At the MACE-MPA-0 (machine-learned potential) level, La$_2$Ti$_3$MnB$_4$ (space group C222, orthorhombic) shows a bulk modulus B of 69 GPa.
At the MACE-MPA-0 (machine-learned potential) level, MoGaO$_4$ (space group I4$_1$/a, tetragonal) shows a bulk modulus B of 206 GPa.
At the PBEsol level, BaCuBiTe$_3$ (space group P2$_1$/m, monoclinic) shows a bulk modulus B of 33 GPa.
According to PET-OMat-S (machine-learned potential), V$_2$Mo$_3$Cr$_4$ (space group P-3m1, trigonal) has a bulk modulus B of 229 GPa.
At the PBEsol level, V$_4$CrCo (space group P4/mmm, tetragonal) shows a bulk modulus B of 229 GPa.
According to MACE-MPA-0 (machine-learned potential), TiNb$_2$TaC$_4$ (space group P4/mmm, tetragonal) has a bulk modulus B of 326 GPa.
At the MACE-MPA-0 (machine-learned potential) level, Co$_2$MoSi$_3$ (space group R3m, rhombohedral) shows a bulk modulus B of 185 GPa.
At the SevenNet-0 (machine-learned potential) level, PbFe2HfO6 (space group Amm2) (remark: not the ground state) shows a bulk modulus B of 68 GPa.
According to r2SCAN, CaSnSe$_2$ (space group P4/mmm, tetragonal) has a bulk modulus B of 53 GPa.
According to HISS, Ti2Pt2GeSi (space group R3m) has a bulk modulus B of 190 GPa.
At the PBEsol level, Ni$_3$GeSi (space group P-6m2, hexagonal) shows a bulk modulus B of 190 GPa.
At the r2SCAN level, ordered LiBa0.5Sr0.5P (space group C2/m) shows a bulk modulus B of 44 GPa.
At the PBEsol level, Sr$_2$AgGa (space group P4/mmm, tetragonal) shows a bulk modulus B of 33 GPa.
At the PBEsol level, In$_5$P$_4$As (space group I-4, tetragonal) shows a bulk modulus B of 66 GPa.
According to PBEsol, La$_2$Ag$_3$CuAl$_4$ (space group P-4m2, tetragonal) has a bulk modulus B of 87 GPa.
At the PET-OMat-S (machine-learned potential) level, AuCrTe$_2$ (space group R-3m, rhombohedral) shows a bulk modulus B of 49 GPa.
According to MACE-MPA-0 (machine-learned potential), BaAg$_2$Al (space group R-3m, rhombohedral) has a bulk modulus B of 36 GPa.
According to PBEsol, SrAg$_2$GaSi (space group I4mm, tetragonal) has a bulk modulus B of 74 GPa.
At the PBEsol level, SnSiO4 (space group I41md) shows a bulk modulus B of 216 GPa.
At the MACE-MPA-0 (machine-learned potential) level, Cs2TaBr6 (space group Fm-3m) shows a bulk modulus B of 9 GPa.
At the rVV10 level, Re$_2$STe$_3$ (space group P-1, triclinic) shows a bulk modulus B of 47 GPa.
At the PBEsol level, Sr$_3$Ga$_3$Si$_2$SbO$_{14}$ (space group P321, trigonal) shows a bulk modulus B of 106 GPa.
At the PBEsol level, CoPtCu$_2$ (space group P4mm, tetragonal) shows a bulk modulus B of 204 GPa.
According to MACE-MPA-0 (machine-learned potential), Cu$_2$Ag$_7$ (space group P-31m, trigonal) has a bulk modulus B of 89 GPa.
According to PBEsol, BaMoSbO6 (space group P312) has a bulk modulus B of 85 GPa.
According to PBEsol, Cs2ZnSnTe4 (space group I-42m) has a bulk modulus B of 18 GPa.
At the PBEsol level, ZrAg$_4$ (space group C2/m, monoclinic) (remark: doubtful: it relaxed to a cell whose proportions differ from the given one's by over 8%) shows a bulk modulus B of 121 GPa.
At the PBEsol level, CsKAcBiTe$_4$ (space group P2/m, monoclinic) shows a bulk modulus B of 26 GPa.
According to PET-MAD-S 1.6 (machine-learned potential), Y$_4$GaScN$_6$ (space group C2/m, monoclinic) has a bulk modulus B of 160 GPa.
According to Stillinger-Weber (force field), Cd2Zn8Se7STe2 (space group C2) has a bulk modulus B of 68 GPa.
According to EAM (force field), AgPd$_7$Al (space group Imm2, orthorhombic) has a bulk modulus B of 164 GPa.
According to PET-OMAD-S (machine-learned potential), Zr$_8$CN$_2$ (space group C2/m, monoclinic) has a bulk modulus B of 128 GPa.